Calculated properties

Q: What does DFT-r2SCAN give for Ti₂CrIr in P4/mmm, no. 123?
A: The Fermi-level density of states is 0.49 per eV per atom.

Task: estimate the r2SCAN+rVV10 result for In₅As₃S₃ in Pmm2, no. 25.
Answer: occupied As 4p band centre relative to the VBM -2.58 eV, S 3p orbital occupancy per atom 4.6 and occupied S 3p band centre relative to the VBM -2.55 eV

Task: estimate the DFT-r2SCAN result for Rb4PaNp3O12 in C2/m.
Answer: average volume per atom 16.4 Å3/atom

Q: What does DFT-r2SCAN give for Y₂RuIr in Fm3̄m, no. 225?
A: The interband part of Im ε(ω) at a photon energy of 0.5 eV is 28, the interband part of Im ε(ω) at a photon energy of 0.75 eV is 16, the interband part of Im ε(ω) at a photon energy of 1 eV is 24, the interband part of Im ε(ω) at a photon energy of 1.25 eV is 23, the interband part of Im ε(ω) at a photon energy of 1.5 eV is 16 and the interband part of Im ε(ω) at a photon energy of 2 eV is 7.6.